DFT results

With sX-LDA, we obtain for rhombohedral Nb2PbBa2O8 [#166] a theoretical VBM–CBM gap of 4.3 eV.

Calculations on a sheet of ZrSnSe4 [Pmn21] (1 layer) with r2SCAN (remark: doubtful: it includes the strain energy of another functional's geometry) yield a formation energy from the elements of -0.9 eV/atom.

Calculations on Pt substituting for Bi in Ba2BiTaO6 [R-3] (1 in 4) with HLE16 yield a M_tot per cell of 0.930 μB and a highest spin magnetic moment among all atomic sites of 0.633 μB.

With PBEsol, we obtain for the monoclinic Al5Ni2Co2Ru(11-20) surface [#8] (4.1 Å film) a density of electronic states g(E) within roughly 0.2 eV on either side of the Fermi level of 0.851 states/eV per atom, a spin polarization ratio near the Fermi energy of -6.02 % and a highest spin magnetic moment among all atomic sites of 0.207 μB.

With SevenNet-0 (machine-learned potential), we obtain for monoclinic Ni6Pt2Fe [#12] a formation energy from the elements of 0.0 eV/atom.

Calculations on the (110) surface of Fe2Nb2O7 [C2/m] (10.0 Å film) with MVS yield a highest spin magnetic moment among all atomic sites of 3.665 μB.

With r2SCAN, we obtain for a neutral Pd vacancy in tetragonal Pd2Ca2Sr [#127] (30-atom cell, from the pure elements) a formation energy of 1.5 eV.

Calculations on orthorhombic Sn2Pb2SeS3 [#65] with r2SCAN+rVV10 yield a cell volume per atom of 26 Å³/atom.

With HSE06, we obtain for a (100) slab of In5Hf2 (about 10 Å thick, with Mg for the outermost In) a theoretical VBM–CBM gap of 0.0 eV.

With PBEsol, we obtain for a P-on-N substitution in monoclinic Ga3In3N2As4 [#8] (1 in 6) a substitution energy of -0.6 eV.

Calculations on the tetragonal InAu2Hf2(100) surface [#136] (11.2 Å film) with r2SCAN yield a surface energy σ of 1.8 J m⁻².

Calculations on a Nb-on-Y substitution in M'-type TaYO4 (1 in 4) with r2SCAN yield a cell parameter a of 5.081 Å, a length of lattice vector b of 5.468 Å, a unit-cell parameter c of 5.254 Å, an average distance from the impurity site to the 8 nearest atoms of 2.340 Å and an atomic volume change ΔΩ/Ω0 of -1.427 %.